PBEsol predicts that Cd3SnSe2Te2 (Pmmm) (on the lattice of Pb3SnSe2Te2) has a computed band gap of 0.00 eV. HSE06@PBE predicts that a sheet of AsP (+0.75% biaxial strain in its plane) has a computed band gap of 1.32 eV. BLYP gives ZrVTi2Si4 (Pmmm) (remark: doubtful: it includes the strain energy of another functional's geometry) a formation energy of -0.16 eV/atom. r²SCAN predicts that GeSi3O8 (C2) ((001) biaxial strain, ε = -1.2%) has a longest distance from O to its first shell of neighbours of 1.739 Å.